Computed values

[r²SCAN+rVV10] Al4Sb3As in P-43m, antimony-site tellurium (Te_Sb), alloy with an ordered atomic arrangement: Bader charge of the Te atom (defect charge +1) = -1.45 e